Relaxed structures from a DFT study of interstitial Ga at the Lomer edge dislocation in Si (Fd-3m)

They can include metastable forms and reference structures, such as a clean host or a free molecule. Learned potentials proposed many of the starting structures, and made any amorphous part.

The defect in the dipole's cell (GaSi560, charge -1), relaxed in r2SCAN:
561
Lattice="19.118 -19.3038 -1.9265 19.1181 19.3038 1.9234 0 0 15.3992" pbc="T T T"
Si 27.285 -6.08 -0.058
Si 29.227 -4.646 -0.117
Si 19.227 -17.235 0.006
Si 21.236 -15.857 0.003
Si 17.436 -15.802 0.006
Si 15.892 -11.681 0.006
Si 19.634 -11.728 0.002
Si 23.466 -11.73 -0.006
Si 12.125 -11.563 0.007
Si 25.44 -10.368 -0.014
Si 14.046 -10.296 0.005
Si 17.78 -10.318 0.003
Si 21.551 -10.337 -0.004
Si 8.272 -6.476 0.004
Si 12.107 -6.475 0.003
Si 15.812 -6.313 0.001
Si 19.506 -6.197 -0.005
Si 23.357 -6.179 -0.02
Si 31.263 -6.019 -0.003
Si 10.189 -5.238 0.002
Si 6.492 -5.024 0.003
Si 13.887 -5.024 0.001
Si 17.557 -4.814 -0.001
Si 21.36 -4.806 -0.008
Si 25.229 -4.75 -0.024
Si 33.343 -4.716 0.014
Si 9.003 -1.243 0.001
Si 11.382 -1.243 0.001
Si 5.424 -0.761 0.003
Si 14.961 -0.759 -0.003
Si 1.564 -0.7 0.006
Si 18.823 -0.703 -0.005
Si 22.681 -0.661 -0.012
Si 35.938 -0.655 0.008
Si 26.601 -0.557 -0.019
Si 32.04 -0.513 0.048
Si 28.693 -3.381 1.777
Si 18.905 -18.576 1.937
Si 17.606 -14.458 1.939
Si 21.407 -14.487 1.928
Si 19.549 -13.088 1.931
Si 23.402 -13.128 1.923
Si 15.831 -12.99 1.934
Si 10.192 -9.017 1.93
Si 14.044 -9.013 1.93
Si 17.775 -8.984 1.928
Si 21.543 -8.95 1.922
Si 25.433 -8.936 1.911
Si 29.301 -8.914 1.912
Si 8.262 -7.751 1.929
Si 12.121 -7.75 1.929
Si 15.885 -7.624 1.928
Si 19.614 -7.559 1.924
Si 23.454 -7.564 1.918
Si 27.348 -7.482 1.906
Si 10.19 -3.994 1.928
Si 6.594 -3.725 1.929
Si 13.788 -3.725 1.927
Si 17.342 -3.46 1.924
Si 21.113 -3.444 1.92
Si 24.922 -3.377 1.904
Si 8.508 -2.476 1.927
Si 11.874 -2.478 1.927
Si 5.01 -2.094 1.93
Si 15.371 -2.093 1.924
Si 19.134 -2.049 1.922
Si 22.915 -2.019 1.918
Si 26.744 -1.96 1.891
Si 35.678 -2.006 1.943
Si 7.949 1.903 1.925
Si 12.443 1.903 1.923
Si 3.958 2.031 1.928
Si 16.439 2.03 1.922
Si 20.295 2.061 1.921
Si 24.084 2.107 1.915
Si 34.589 2.153 1.938
Si 27.639 2.456 1.936
Si 31.013 2.471 1.942
Si 10.196 3.121 1.922
Si 6.057 3.353 1.924
Si 14.336 3.352 1.922
Si 18.281 3.444 1.922
Si 22.105 3.469 1.92
Si 25.711 3.702 1.928
Si 32.936 3.721 1.938
Si 29.32 3.982 1.932
Si 8.256 7.493 1.917
Si 12.128 7.497 1.919
Si 16.036 7.576 1.918
Si 19.876 7.567 1.924
Si 23.615 7.616 1.926
Si 27.381 7.739 1.928
Si 10.189 8.94 1.915
Si 14.06 8.941 1.914
Si 17.955 8.963 1.925
Si 21.727 8.981 1.927
Si 25.458 9.004 1.927
Si 29.311 9.006 1.929
Si 23.684 12.991 1.927
Si 16.112 13.15 1.932
Si 19.982 13.111 1.929
Si 18.125 14.508 1.935
Si 21.936 14.49 1.929
Si 33.641 -3.349 1.953
Si 32.013 -1.707 2.096
Si 29.882 -1.959 3.104
Si 23.469 -11.727 3.847
Si 25.443 -10.363 3.843
Si 31.252 -6.017 3.787
Si 21.359 -4.804 3.848
Si 25.224 -4.73 3.847
Si 29.217 -4.652 3.758
Si 18.822 -0.701 3.849
Si 22.682 -0.657 3.848
Si 26.597 -0.551 3.825
Si 12.833 0.552 3.85
Si 16.767 0.677 3.849
Si 20.632 0.719 3.848
Si 24.497 0.775 3.833
Si 28.14 1.185 3.837
Si 10.195 4.584 3.847
Si 6.178 4.751 3.849
Si 14.213 4.75 3.847
Si 18.105 4.815 3.847
Si 21.921 4.821 3.848
Si 8.235 6.048 3.845
Si 12.154 6.049 3.845
Si 16.106 6.177 3.847
Si 19.972 6.201 3.849
Si 14.062 10.373 3.835
Si 12.136 11.815 3.828
Si 19.233 -17.231 3.864
Si 21.241 -15.855 3.856
Si 17.461 -15.776 3.893
Si 15.893 -11.679 3.859
Si 19.635 -11.726 3.857
Si 12.125 -11.562 3.858
Si 14.046 -10.296 3.856
Si 17.781 -10.317 3.855
Si 21.552 -10.335 3.85
Si 8.273 -6.477 3.855
Si 12.108 -6.476 3.854
Si 15.812 -6.314 3.854
Si 19.505 -6.197 3.852
Si 23.36 -6.171 3.851
Si 27.279 -6.063 3.85
Si 10.19 -5.239 3.853
Si 6.494 -5.025 3.854
Si 13.887 -5.024 3.853
Si 17.556 -4.814 3.85
Si 33.353 -4.729 3.862
Si 9.006 -1.244 3.852
Si 11.385 -1.244 3.852
Si 5.434 -0.76 3.855
Si 14.961 -0.759 3.85
Si 1.587 -0.697 3.861
Si 35.984 -0.64 3.87
Si 7.561 0.553 3.852
Si 3.636 0.68 3.856
Si 34.293 0.923 3.933
Si 30.549 1.201 3.851
Si 25.613 5.009 3.851
Si 33.024 5.023 3.862
Si 29.315 5.23 3.854
Si 23.685 6.301 3.85
Si 27.393 6.463 3.853
Si 31.235 6.467 3.857
Si 21.727 10.318 3.852
Si 25.458 10.288 3.852
Si 17.956 10.354 3.851
Si 16.04 11.744 3.854
Si 19.884 11.743 3.854
Si 23.616 11.678 3.852
Si 22.152 15.844 3.855
Si 18.37 15.874 3.862
Si 20.362 17.262 3.859
Si 32.284 -0.354 3.968
Ga 29.351 -2.958 5.651
Si 27.007 -1.86 5.749
Si 18.872 -18.582 5.783
Si 21.408 -14.485 5.781
Si 17.616 -14.444 5.813
Si 19.557 -13.078 5.793
Si 23.403 -13.127 5.775
Si 15.829 -12.99 5.786
Si 10.191 -9.019 5.781
Si 14.042 -9.014 5.782
Si 17.774 -8.985 5.782
Si 21.542 -8.951 5.778
Si 25.431 -8.94 5.776
Si 29.305 -8.904 5.76
Si 8.262 -7.752 5.78
Si 12.12 -7.75 5.78
Si 15.884 -7.625 5.78
Si 19.614 -7.562 5.777
Si 23.453 -7.569 5.775
Si 27.345 -7.489 5.775
Si 10.194 -3.993 5.778
Si 6.591 -3.724 5.779
Si 13.799 -3.722 5.777
Si 17.372 -3.456 5.774
Si 21.187 -3.429 5.771
Si 25.128 -3.31 5.762
Si 33.523 -3.308 5.778
Si 8.509 -2.477 5.777
Si 11.881 -2.477 5.777
Si 5.003 -2.094 5.779
Si 15.389 -2.093 5.774
Si 19.176 -2.047 5.773
Si 23.023 -2.015 5.768
Si 35.622 -2.008 5.781
Si 31.71 -1.797 5.785
Si 7.951 1.903 5.776
Si 12.444 1.903 5.774
Si 3.962 2.033 5.782
Si 16.439 2.03 5.774
Si 20.294 2.063 5.773
Si 24.088 2.102 5.767
Si 27.636 2.444 5.76
Si 31.016 2.467 5.774
Si 10.197 3.122 5.774
Si 6.059 3.354 5.776
Si 14.337 3.352 5.773
Si 18.281 3.445 5.774
Si 22.108 3.466 5.772
Si 25.712 3.7 5.771
Si 32.938 3.723 5.79
Si 29.318 3.973 5.771
Si 8.257 7.496 5.77
Si 12.128 7.499 5.769
Si 16.033 7.58 5.772
Si 19.876 7.567 5.775
Si 23.615 7.616 5.775
Si 27.381 7.738 5.778
Si 10.19 8.943 5.767
Si 14.056 8.949 5.768
Si 17.955 8.963 5.776
Si 21.727 8.981 5.776
Si 25.458 9.004 5.777
Si 29.311 9.006 5.778
Si 23.686 12.99 5.779
Si 16.118 13.141 5.785
Si 19.986 13.108 5.781
Si 18.13 14.505 5.784
Si 21.94 14.489 5.78
Si 34.625 2.193 5.861
Si 29.343 -4.55 7.622
Si 19.213 -17.241 7.709
Si 21.226 -15.861 7.702
Si 17.414 -15.819 7.724
Si 15.889 -11.681 7.711
Si 19.638 -11.721 7.715
Si 23.467 -11.73 7.702
Si 12.119 -11.567 7.71
Si 25.441 -10.368 7.698
Si 14.041 -10.299 7.708
Si 17.778 -10.319 7.707
Si 21.554 -10.334 7.705
Si 8.274 -6.476 7.704
Si 12.111 -6.474 7.704
Si 15.82 -6.31 7.703
Si 19.523 -6.191 7.699
Si 23.396 -6.154 7.69
Si 27.367 -6.009 7.678
Si 31.278 -6.018 7.687
Si 10.192 -5.238 7.703
Si 6.494 -5.025 7.704
Si 13.893 -5.023 7.702
Si 17.569 -4.813 7.699
Si 21.386 -4.802 7.693
Si 25.287 -4.726 7.676
Si 33.348 -4.722 7.692
Si 9.005 -1.243 7.702
Si 11.385 -1.243 7.702
Si 5.424 -0.761 7.704
Si 14.968 -0.76 7.699
Si 1.561 -0.7 7.709
Si 18.835 -0.703 7.698
Si 22.705 -0.659 7.693
Si 35.933 -0.652 7.71
Si 26.624 -0.532 7.674
Si 32.043 -0.502 7.729
Si 7.555 0.551 7.701
Si 12.836 0.551 7.699
Si 3.621 0.676 7.705
Si 16.773 0.675 7.698
Si 20.644 0.716 7.696
Si 24.51 0.781 7.7
Si 34.152 0.812 7.744
Si 28.129 1.223 7.696
Si 30.52 1.235 7.702
Si 10.196 4.585 7.697
Si 6.179 4.752 7.701
Si 14.213 4.752 7.697
Si 18.105 4.816 7.698
Si 21.921 4.82 7.698
Si 25.612 5.008 7.696
Si 33.018 5.025 7.712
Si 29.313 5.222 7.699
Si 8.236 6.049 7.697
Si 12.155 6.051 7.695
Si 16.106 6.178 7.697
Si 19.972 6.201 7.699
Si 23.685 6.301 7.699
Si 27.393 6.46 7.701
Si 31.229 6.466 7.706
Si 21.728 10.316 7.703
Si 25.458 10.287 7.704
Si 14.048 10.393 7.687
Si 17.957 10.352 7.703
Si 16.043 11.74 7.705
Si 19.886 11.74 7.705
Si 23.617 11.677 7.704
Si 12.122 11.857 7.673
Si 22.139 15.846 7.705
Si 18.332 15.878 7.708
Si 20.341 17.26 7.706
Si 18.86 -18.586 9.632
Si 17.595 -14.468 9.641
Si 21.399 -14.494 9.627
Si 19.541 -13.095 9.632
Si 23.394 -13.138 9.62
Si 15.822 -12.997 9.635
Si 10.192 -9.017 9.63
Si 14.044 -9.012 9.63
Si 17.778 -8.981 9.629
Si 21.553 -8.942 9.623
Si 25.448 -8.924 9.614
Si 29.313 -8.905 9.611
Si 8.262 -7.75 9.629
Si 12.121 -7.749 9.629
Si 15.887 -7.623 9.627
Si 19.621 -7.558 9.623
Si 23.468 -7.557 9.614
Si 27.37 -7.463 9.599
Si 10.193 -3.992 9.627
Si 6.585 -3.723 9.628
Si 13.802 -3.721 9.626
Si 17.381 -3.456 9.623
Si 21.206 -3.431 9.618
Si 25.157 -3.336 9.605
Si 33.474 -3.332 9.625
Si 29.318 -3.111 9.57
Si 8.505 -2.476 9.627
Si 11.881 -2.477 9.627
Si 4.993 -2.096 9.629
Si 15.395 -2.094 9.623
Si 19.188 -2.048 9.621
Si 23.047 -2.015 9.614
Si 35.581 -2.01 9.63
Si 27.052 -1.889 9.591
Si 31.586 -1.878 9.631
Si 7.946 1.902 9.625
Si 12.445 1.903 9.623
Si 3.951 2.029 9.629
Si 16.442 2.029 9.622
Si 20.298 2.061 9.62
Si 24.089 2.107 9.622
Si 27.63 2.464 9.62
Si 31.005 2.472 9.628
Si 10.195 3.121 9.622
Si 6.053 3.351 9.625
Si 14.338 3.352 9.622
Si 18.283 3.444 9.622
Si 22.107 3.468 9.625
Si 25.706 3.71 9.624
Si 32.927 3.72 9.636
Si 29.314 3.984 9.63
Si 8.26 7.498 9.619
Si 12.128 7.5 9.619
Si 16.031 7.584 9.62
Si 19.876 7.567 9.625
Si 23.617 7.613 9.626
Si 27.381 7.733 9.629
Si 10.194 8.947 9.614
Si 14.054 8.954 9.615
Si 17.955 8.963 9.627
Si 21.728 8.979 9.627
Si 25.459 9.001 9.628
Si 29.308 9.005 9.63
Si 23.685 12.991 9.628
Si 19.984 13.11 9.63
Si 16.117 13.15 9.627
Si 18.126 14.504 9.629
Si 21.937 14.489 9.629
Si 34.554 2.126 9.663
Si 19.633 -11.728 11.55
Si 23.464 -11.735 11.539
Si 25.437 -10.375 11.528
Si 21.551 -10.339 11.542
Si 19.521 -6.191 11.547
Si 23.388 -6.16 11.539
Si 27.344 -6.025 11.528
Si 31.272 -6.018 11.531
Si 17.568 -4.813 11.548
Si 21.384 -4.802 11.543
Si 25.278 -4.733 11.531
Si 29.309 -4.55 11.507
Si 14.969 -0.76 11.548
Si 18.837 -0.704 11.545
Si 22.71 -0.664 11.539
Si 26.656 -0.55 11.526
Si 12.836 0.551 11.548
Si 16.775 0.675 11.546
Si 20.647 0.716 11.544
Si 24.52 0.767 11.54
Si 10.195 4.584 11.546
Si 6.176 4.749 11.548
Si 14.213 4.751 11.546
Si 18.103 4.817 11.546
Si 21.918 4.823 11.548
Si 8.235 6.047 11.543
Si 12.154 6.05 11.543
Si 16.104 6.18 11.545
Si 19.97 6.203 11.55
Si 14.06 10.38 11.547
Si 12.142 11.834 11.532
Si 19.213 -17.242 11.556
Si 21.225 -15.862 11.552
Si 17.411 -15.825 11.56
Si 15.89 -11.681 11.556
Si 12.123 -11.563 11.557
Si 14.045 -10.297 11.554
Si 17.778 -10.32 11.551
Si 8.272 -6.475 11.554
Si 12.11 -6.473 11.553
Si 15.819 -6.31 11.551
Si 10.191 -5.238 11.552
Si 6.491 -5.024 11.553
Si 13.892 -5.023 11.551
Si 33.341 -4.727 11.551
Si 9.002 -1.243 11.551
Si 11.383 -1.242 11.551
Si 5.418 -0.762 11.553
Si 1.55 -0.703 11.556
Si 35.915 -0.66 11.558
Si 31.972 -0.545 11.579
Si 7.551 0.55 11.55
Si 3.613 0.674 11.554
Si 34.111 0.778 11.576
Si 28.123 1.234 11.551
Si 30.508 1.238 11.557
Si 25.613 5.006 11.555
Si 33.013 5.017 11.563
Si 29.31 5.219 11.562
Si 23.685 6.3 11.553
Si 27.393 6.46 11.556
Si 31.227 6.462 11.56
Si 21.727 10.317 11.552
Si 25.458 10.287 11.552
Si 17.956 10.355 11.551
Si 16.041 11.746 11.551
Si 19.885 11.742 11.553
Si 23.617 11.677 11.552
Si 22.125 15.846 11.554
Si 18.302 15.875 11.556
Si 20.319 17.257 11.555
Si 25.423 -8.952 13.446
Si 27.335 -7.508 13.432
Si 29.299 -3.107 13.441
Si 18.874 -18.582 13.482
Si 17.603 -14.462 13.478
Si 21.404 -14.489 13.475
Si 19.547 -13.09 13.474
Si 23.399 -13.131 13.469
Si 15.827 -12.994 13.481
Si 10.191 -9.017 13.479
Si 14.043 -9.013 13.478
Si 17.773 -8.985 13.475
Si 21.538 -8.955 13.465
Si 29.303 -8.913 13.462
Si 8.261 -7.751 13.478
Si 12.12 -7.749 13.477
Si 15.884 -7.625 13.475
Si 19.613 -7.562 13.469
Si 23.45 -7.574 13.456
Si 10.191 -3.992 13.477
Si 6.584 -3.722 13.478
Si 13.799 -3.722 13.475
Si 17.375 -3.456 13.472
Si 21.196 -3.433 13.467
Si 25.136 -3.341 13.458
Si 33.473 -3.333 13.483
Si 8.504 -2.476 13.476
Si 11.879 -2.477 13.476
Si 4.992 -2.095 13.478
Si 15.391 -2.093 13.473
Si 19.182 -2.048 13.47
Si 23.033 -2.015 13.465
Si 35.582 -2.01 13.484
Si 27.033 -1.896 13.455
Si 31.581 -1.885 13.524
Si 7.946 1.902 13.474
Si 12.443 1.902 13.472
Si 3.95 2.029 13.477
Si 16.439 2.03 13.47
Si 20.293 2.061 13.467
Si 24.086 2.101 13.464
Si 34.55 2.118 13.492
Si 27.626 2.444 13.493
Si 31.003 2.457 13.493
Si 10.194 3.121 13.471
Si 6.052 3.351 13.473
Si 14.336 3.352 13.471
Si 18.28 3.444 13.469
Si 22.105 3.466 13.469
Si 25.707 3.702 13.481
Si 32.923 3.713 13.489
Si 29.31 3.969 13.489
Si 8.258 7.495 13.466
Si 12.129 7.498 13.468
Si 16.035 7.578 13.473
Si 19.875 7.569 13.475
Si 23.616 7.615 13.477
Si 27.38 7.738 13.479
Si 10.193 8.944 13.462
Si 14.059 8.946 13.47
Si 17.954 8.965 13.476
Si 21.727 8.98 13.477
Si 25.458 9.003 13.477
Si 29.31 9.006 13.479
Si 23.683 12.992 13.477
Si 16.113 13.147 13.478
Si 19.98 13.111 13.479
Si 18.118 14.504 13.481
Si 21.933 14.489 13.478
Si 7.554 0.552 15.4
Si 12.832 0.552 15.397
Si 3.621 0.677 15.403
Si 16.767 0.676 15.395
Si 20.631 0.719 15.392
Si 24.493 0.772 15.387
Si 34.148 0.801 15.421
Si 28.121 1.197 15.422
Si 30.514 1.223 15.427
Si 10.195 4.583 15.395
Si 6.177 4.75 15.397
Si 14.213 4.75 15.396
Si 18.107 4.812 15.396
Si 21.92 4.822 15.395
Si 25.613 5.008 15.404
Si 33.019 5.019 15.41
Si 29.315 5.227 15.406
Si 8.234 6.047 15.392
Si 12.154 6.049 15.393
Si 16.109 6.173 15.395
Si 19.971 6.201 15.397
Si 23.685 6.301 15.401
Si 27.394 6.462 15.403
Si 31.233 6.466 15.405
Si 21.726 10.317 15.401
Si 25.457 10.289 15.402
Si 14.053 10.385 15.394
Si 17.954 10.355 15.402
Si 16.039 11.747 15.404
Si 19.883 11.742 15.403
Si 23.615 11.678 15.401
Si 12.125 11.843 15.389
Si 22.124 15.846 15.403
Si 18.302 15.875 15.407
Si 20.319 17.258 15.406
